Computed values

Calculations on hafnium-site zirconium (Zr_Hf) in trigonal HfNb₂CN₂ [P-3m1, trigonal] (1 in every 4 substituted) with DFT-PBEsol yield a density of states within about 0.4 eV of the Fermi level of 0.361 states/eV per atom.
With DFT (r2SCAN), we obtain for neutral hydrogen in an interstitial position (Hᵢ) in orthorhombic Ti₂SeS [Imm2, orthorhombic] (cell size N_atoms = 32) a density of states within about 0.4 eV of the Fermi level of 0.300 states/eV per atom.
With DFT (r2SCAN), we obtain for a sheet of ZrTaSnSe4S2 a density of states within about 0.4 eV of the Fermi level of 0.250 states/eV per atom.
With DFT-PBEsol, we obtain for hexagonal Pd₄ZrSi [P-6, hexagonal] a density of states within about 0.4 eV of the Fermi level of 0.413 states/eV per atom.
Calculations on orthorhombic TaIrO₄ [Pmn2₁, orthorhombic] with PW91 yield a density of states within about 0.4 eV of the Fermi level of 0.331 states/eV per atom.
Calculations on a neutral vacant tantalum site (Va_Ta) in monoclinic TaW₆Mo [P2/m, monoclinic] (cell size N_atoms = 32) with DFT-PBE yield a density of states within about 0.4 eV of the Fermi level of 0.500 states/eV per atom.
Calculations on yttrium-site lanthanum (La_Y) in tetragonal YAg₂ [I4/mmm, tetragonal] (1 in every 9 substituted) with DFT (LDA) yield a density of states within about 0.4 eV of the Fermi level of 0.403 states/eV per atom.
Calculations on a neutral O interstitial in Ge2PbC3 [P3m1] (24-atom cell) with DFT-PBEsol yield a density of states within about 0.4 eV of the Fermi level of 0.111 states/eV per atom.
Calculations on La substituting for K (19-fold site) in K2Ag8Te3Se3 [Pmm2] (1 in 4) with optB86b-vdW yield a density of states within about 0.4 eV of the Fermi level of 0.224 states/eV per atom.
Calculations on NiRu2Al3 [P-3m1] with DFT (r2SCAN) yield a density of states within about 0.4 eV of the Fermi level of 0.240 states/eV per atom.
Calculations on nitrogen-site carbon (C_N) in hexagonal HfZrN₂ [P-6m2, hexagonal] (C doping level: 25%) with DFT-PBEsol yield a density of states within about 0.4 eV of the Fermi level of 0.258 states/eV per atom.
Calculations on orthorhombic La₃Pt₃InGa₂ [Amm2, orthorhombic] with DFT (r2SCAN) yield a density of states within about 0.4 eV of the Fermi level of 0.617 states/eV per atom and an energy of mixing from LaPtIn and LaPtGa in the P-62m structure of 4.152 meV/atom.
Calculations on monoclinic SbAs₂P [Pm, monoclinic] with PW91 yield a density of states within about 0.4 eV of the Fermi level of 0.201 states/eV per atom and an energy of mixing from AsP and SbAs in the R3m structure of 53.98 meV/atom.
Calculations on hexagonal Mn₃Fe₃Si₂ [P-6m2, hexagonal] with DFT-PBEsol yield a density of states within about 0.4 eV of the Fermi level of 1.096 states/eV per atom, a spin polarisation near the Fermi level of -2.55 % and a largest spin moment on one atom of 1.444 μB.
With rev-vdW-DF2, we obtain for cubic LiAg₃ [Pm-3m, cubic] a density of states within about 0.4 eV of the Fermi level of 0.296 states/eV per atom.
With LAK, we obtain for ZrTa3C4 [Pm-3m] a density of states within about 0.4 eV of the Fermi level of 0.276 states/eV per atom.
With DFT-PBE, we obtain for Hf3InN4 [Pm-3m] a density of states within about 0.4 eV of the Fermi level of 0.288 states/eV per atom.
With DFT-PBEsol, we obtain for monoclinic Mn₃Fe₂Pt₃Ni₄ [Pm, monoclinic] (remark: not the ground state) a density of states within about 0.4 eV of the Fermi level of 1.348 states/eV per atom, a spin polarisation near the Fermi level of 7.97 % and a largest spin moment on one atom of 2.982 μB.
With LAK, we obtain for neutral nitrogen in an interstitial position (Nᵢ) in Hf₂CSn MAX phase [P6₃/mmc, hexagonal] (cell size N_atoms = 32) a density of states within about 0.4 eV of the Fermi level of 0.297 states/eV per atom.
Calculations on trigonal La₂NbCrGe₆ [P-3m1, trigonal] with optB88-vdW yield a density of states within about 0.4 eV of the Fermi level of 0.464 states/eV per atom.
Calculations on cubic Li₂IrGa [F-43m, cubic] with DFT (r2SCAN) yield a density of states within about 0.4 eV of the Fermi level of 0.272 states/eV per atom.
Calculations on silicon-site bismuth (Bi_Si) (next to 4 C) in tetragonal Si₃C₂Ge [I-4m2, tetragonal] (1 in every 15 substituted) with PBE+D3 yield a density of states within about 0.4 eV of the Fermi level of 0.236 states/eV per atom.
With AM05, we obtain for palladium-site silver (Ag_Pd) in cubic Pd₂Si (dipalladium silicide) [Fm-3m, cubic] (1 in every 16 substituted) (remark: doubtful: the average over energy may be far from the value at the Fermi level itself, and can even change the other way) a density of states within about 0.4 eV of the Fermi level of 0.478 states/eV per atom.
Calculations on W substituting for Ti in rock-salt TiN [Fm-3m] (1 in 16) with DFT-PBE yield a density of states within about 0.4 eV of the Fermi level of 0.389 states/eV per atom.
With DFT-PBE, we obtain for monoclinic Sn₄S₅Te₃ [Cm, monoclinic] a density of states within about 0.4 eV of the Fermi level of 0.186 states/eV per atom.
With DFT (LDA), we obtain for a neutral vacant arsenic site (Va_As) in trigonal Ga₃AsSb₂ [P3m1, trigonal] (in-plane biaxial strain of +3%, (0001) orientation (pseudocubic {111}), 24-atom simulation cell) (remark: doubtful) a density of states within about 0.4 eV of the Fermi level of 0.170 states/eV per atom.
Calculations on Fe2P-type Pd₂Ge with DFT (LDA) yield a density of states within about 0.4 eV of the Fermi level of 0.249 states/eV per atom.
Calculations on 1T-tantalum(IV) selenide ((0001) biaxial strain, ε_∥ = -3%) with DFT (r2SCAN) yield a density of states within about 0.4 eV of the Fermi level of 0.416 states/eV per atom.
With DFT (r2SCAN), we obtain for selenium-site sulfur (S_Se) (site 2 of 3) in monoclinic PtSeTe [Cm, monoclinic] (1 in every 9 substituted) a density of states within about 0.4 eV of the Fermi level of 0.326 states/eV per atom.
Calculations on nitrogen-site oxygen (O_N) (site 6 of 6) in trigonal Hf₂Zr₃TiN₆ [P3m1, trigonal] (O doping level: 16.7%) with DFT-PBE yield a density of states within about 0.4 eV of the Fermi level of 0.346 states/eV per atom.
With DFT (r2SCAN), we obtain for germanium-site aluminum (Al_Ge) (site 2 of 3) in monoclinic Ti₄Ge₃Si₅ [C2, monoclinic] (1 in every 9 substituted) a density of states within about 0.4 eV of the Fermi level of 0.362 states/eV per atom.
Calculations on neutral oxygen in an interstitial position (Oᵢ) in face-centered cubic metallic rhodium (cell size N_atoms = 27) with DFT-PBEsol yield a density of states within about 0.4 eV of the Fermi level of 1.405 states/eV per atom.